Calculated properties

Within PBEsol ΔSCF on HSE06+D3(BJ) geometries, a Mo atom (bonded to 5 S at 2.35 to 2.39 Å; 2.4 Å from the defect's centre; 3.0 Å into the monolayer MoS2 from the other interface) at an S vacancy (charge -1; spin moment 1 μB; 1.5 Å into the monolayer MoS2 from the interface) in a stack of single-layer MoS2 with an amorphous SiO2 overlayer (remark: atoms' shifts narrowly missed their lab check; one small model of the interface; the mean of any spin-split line; includes a wider rearrangement of the stack; atoms move off their sites) is found to have a Mo 3d core-level binding-energy shift relative to the mean line inside the defect-free monolayer MoS2 of -0.75 eV.
A Mo–P defect pair (Mo_W–P_Se) in 2H-tungsten(IV) selenide (2H polytype, at the measured lattice, charge -1, atom: Mo with 1 P at 2.44 Å and 5 Se at 2.52 to 2.53 Å, part of the defect) was studied in HSE06 ΔSCF on r2SCAN geometries (remark: such values missed their lab check, which had only other elements), where its Mo 3d core-level shift with respect to Mo_W in the 0 charge state equals -0.60 eV.
A Mo atom (bonded to 5 S at 2.37 to 2.39 Å; 2.4 Å from the defect's centre; 2.9 Å into the monolayer MoS2 from the other interface) at an S vacancy (charge -2; spin moment 2 μB; 1.6 Å into the monolayer MoS2 from the interface) in a stack of single-layer MoS2 with an amorphous Al2O3 overlayer was studied in r2SCAN ΔSCF on HSE06+D3(BJ) geometries (remark: atoms' shifts narrowly missed their lab check; one small model of the interface; the mean of any spin-split line), where its Mo 3d core-level binding-energy shift relative to the mean line inside the defect-free monolayer MoS2 equals -1.61 eV.
A C–Mo defect pair (C_S–Mo_W) in tungstenite (tungsten(IV) sulfide) (space group No. 194) (2H polytype, at the measured lattice, charge 0, atom: Mo with 1 C at 2.02 Å and 5 S at 2.41 to 2.43 Å, part of the defect) was studied in PBEsol ΔSCF on r2SCAN geometries (remark: such values missed their lab check, which had only other elements), where its Mo 3d core-level shift with respect to Mo_W in the 0 charge state equals -0.17 eV.